Calculated properties

α-cristobalite SiO2(101) surface with 4.9 single silanol groups/nm², reaction O-H* + SiF4 → O-SiF3* + HF (first ligand exchange), 1.63 nm² supercell
functional: r²SCAN+rVV10
remark: not checked against measurements
initial-state adsorption energy ΔE_ads (negative if energetically favourable): -0.35 eV
overall reaction energy ΔE (isolated reactants → isolated products): 0.10 eV
ΔE_rxn (separated reactants → separated products, best site found): 0.03 eV
ΔE_rxn from separated reactants to products still adsorbed on the surface: -0.33 eV
energy change on desorption of the product molecule (adsorbed → gas): 0.43 eV

A-type La2O3, complex formed by the oxygen vacancy and a substitutional silicon impurity at the lanthanum site (V_O–Si_La), charge +2, spin 1/2, on the O site with 6 La at a mean 2.73 Å, about Cs symmetry, nucleus: La with 6 O at 2.33 to 2.66 Å, 3.85 Å from the atom with the most spin, mean of 2 alike
functional: PBEsol on HSE06 geometries
net unpaired spin inside the atomic Voronoi polyhedron: 0.149 electrons

Ir(100) surface carrying 10.2 adsorbed fluorine atoms per nm², with no termination before adsorption, 1.18 nm² surface cell
functional: r²SCAN+rVV10
number of cleaved back bonds in the supercell: 0

reaction TiCpCl3* + SiCl3* → TiCpCl2* + SiCl4* on Si/Ti-terminated Ti5Si3(0001)
functional: rev-vdW-DF2
remark: this method puts whole depositions too far uphill; the program warned about an electronic state; an adsorbate's ring lies on the surface, and has nearly left its metal
surface reaction energy ΔE, each adsorbate in its own cell: -0.17 eV

zincite (ZnO), substitutional vanadium impurity at the zinc site, charge +1, spin 1, about C3v symmetry, nucleus: Zn with 4 O at 1.95 to 2.04 Å, 3.22 Å from the atom with the most spin, mean of 3 alike
functional: PBEsol on HSE06 geometries
zinc-67 nuclear quadrupole coupling constant (NQCC): 14.3 MHz
net unpaired spin inside the atomic Voronoi polyhedron: 0.004 electrons

reaction Al(CH3)BrCl* → Al(CH3)Br* + Cl* on Al-terminated D023-ZrAl3(110)
functional: rev-vdW-DF2
Al–Cl distance in the transition state, breaking bond: 2.94 angstrom
magnitude of the imaginary frequency at the transition state in the rigid-slab approximation: 73 cm^-1
net adsorbate charge at the transition state from Bader analysis: -1.26 e
zero-point energy correction to the forward activation energy: -0.01 eV

adsorbate-free Pt(111), Si atom (bonded to N and 3 C) of intact adsorbed SiMe3(NMe2), surface coverage 0.94 nm⁻²
functional: r²SCAN ΔSCF on r²SCAN+rVV10 geometries
remark: not checked against measurements
core-level Si 2p3/2 binding-energy shift (relative to Si bonded to N and 3 C in gaseous SiMe3(NMe2), after adding the adsorbate-free surface's work function): 0.51 eV
initial-state part of the Si 2p3/2 shift (relative to Si bonded to N and 3 C in gaseous SiMe3(NMe2), after adding the adsorbate-free surface's work function): 2.27 eV
final-state (screening) part of the Si 2p3/2 shift (relative to Si bonded to N and 3 C in gaseous SiMe3(NMe2), after adding the adsorbate-free surface's work function): -1.76 eV

perovskite-phase SrZrO3 with Zn occupying 1 of the Sr sites in 8 formula units, no residual stress, S.G. Pm, a ≤ b ≤ c in the pseudocubic frame, single domain at 0 K under constant strain
functional: GGA-PBEsol
remark: the same calculation in r2SCAN+rVV10 missed its lab check; the cell is polar, so this may be a frozen ferroelectric's response; its force constants are noisier than usual
average static dielectric constant: 32.5
static ε_r (E ∥ a): 33.2
ε_b(0): 33.1
static dielectric constant along c: 31.1

Hf1 O2, struck Hf lattice atom, baddeleyite-type P2_1/c (a < b < c, β = 99°), 7-fold coordinated by O, 192 atoms, T = 0 K, PKA direction [-0.66 0.46 -1], 10° from the direction toward a bonded neighbour, passing 0.4 Å from the O atom 2.2 Å ahead, one run at E_PKA = 61.6 eV
functional: r²SCAN molecular dynamics
number of surviving Hf vacancies: 1
number of surviving O vacancies: 1
final count of defect atoms (interstitials + shifted atoms + antisites): 3
number of atoms relocated to another lattice site of their own species: 2
final PKA displacement: 4.9 angstrom

Co (space group Fm-3m), kink in a close-packed, triangular-microfaceted step of type B bounding the (111) terrace, unreconstructed, from vicinal (9 11 5), kink spacing 6.1 Å, terrace width 7.1 Å, averaged over Co atoms with coordination number 9 (cutoff 2.94 Å)
functional: GGA-PBEsol
z − z_bulk (z along the outward normal of the vicinal surface): -0.05 angstrom
mean bond-length relaxation (d − d_bulk)/d_bulk: -1.1 %
centre of gravity of the occupied d states referenced to the Fermi energy: -2.10 eV
magnetic moment on the atom: 1.71 μ_B

free-standing Hf0.5Zr0.5O2 slab (parent phase: monoclinic P21/c, orientation: (001), cation layers: 6), Hf and Zr on alternating planes, 2×1 lateral cell, bare faces, 2 Dy_Hf + 1 V_O in each 53 Å² cell, dopants in the outermost cation plane of the face that had the lower vacuum level prior to doping
functional: r²SCAN+rVV10
remark: not checked against measurements; the k-mesh can miss a band edge; 4f levels left out
ionization energy of the face with the higher pre-doping vacuum level: 7.82 eV
I_P at the lower-vacuum-level face (pre-doping): 6.70 eV
E_A at the face with the higher vacuum level prior to doping: 3.76 eV
E_A at the face with the lower vacuum level prior to doping: 2.63 eV
theoretical electronic band gap (counting any surface states): 4.07 eV

adsorbate-free W(110), C atom (bonded to H, O and C, and to 2 W of the surface) of intact adsorbed butanal, surface coverage 0.88 nm⁻²
functional: r²SCAN ΔSCF on r²SCAN+rVV10 geometries
remark: its lab check passed, but had no case like this
C 1s binding energy (referenced to the Fermi level, calibrated to one measured line): 285.74 eV

gas-phase abstraction from Ta(CH3)3Cl2 by atomic bromine to form Ta(CH2)(CH3)2Cl2 and HBr
functional: ωB97X-D3(BJ)
doublet TS entropy relative to isolated reactants (T = 298 K, p = 1 bar): -103.9 J/(mol K)
ΔE_ZPE (doublet TS minus separated reactants): -14.0 kJ/mol

reactant complex of the gas-phase protolysis Al(CH3CH(CH3)O)(CH3)F + HF → Al(CH3CH(CH3)O)F2 + CH4, 2S+1 = 1
functional: r²SCAN-D4//ωB97X-D3(BJ)
remark: not checked against measurements
H − H(separated reactants) at 298 K: -50.8 kJ/mol

one niobium atom on free-standing monolayer 1H-WS2 with oxygen in place of one sulfur of the upper face
functional: r²SCAN+rVV10
remark: this method missed its lab check
transition-state energy for penetration relative to the free atom: 0.58 eV
E_f of the penetration transition state (μ_Nb = bulk Nb): 7.35 eV
saddle-point energy for permeation through the sheet, relative to an adatom on the pristine sheet: 2.65 eV

In migration along the hcp Ru (10-11)[1-210] symmetric tilt GB
functional: RPBE
remark: the same calculation in r2SCAN missed its lab check
diffusion barrier of the In_RuV_Ru pair along [1-210]: 2.10 eV
diffusion barrier of the In_RuV_Ru pair along [10-1-2]: 2.79 eV